Calculated properties

- Pt3TiTeSe7 in Cm, +1.6% biaxial strain in the (001) plane, other dimensions held: BEEF-vdW (remark: doubtful: it relaxed to a cell whose proportions differ from the given one's by over 8%) elastic strain energy 2.002 meV/atom, mean in-plane stress σ∥ (positive = tensile) 0.839 GPa
- Mg6SeTe5 in C2/m, #12: TPSSh theoretical band gap 1.26 eV
- Ca3Hf2S7 in I4/mmm, on the lattice of Ca3Hf2Se7: DFT (r2SCAN) mean nearest-neighbor separation 2.674 Å, average of the 2 shortest interatomic distances from the S site 2.607 Å
- C2CrFeNa6O14Si2 in Pm, #6: MGGAC (remark: not the ground state) highest spin moment of any atom 4.222 Bohr magnetons
- Ag3Au2CoSn8 in Pm, #6: hybrid DFT (HSE06) theoretical band gap 0.00 eV
- GeO2 in C2/m, +1% uniaxial strain along [001], other dimensions held: hybrid DFT (HSE06) conduction-band effective mass 0.49 mₑ
- H6Mg2Ru in Fm-3m, #225, at 3 GPa: r2SCAN-L (remark: doubtful) hole effective mass (harmonic mean over directions) 7.600 mₑ
- LiYO2 in P4/nmm: MGGAC conduction-band effective mass 0.57 mₑ